## monoclinic C12H8AuN5O3 in C2, No. 5
r2SCAN+D3(BJ) results
formation energy per atom: 0.0 eV atom⁻¹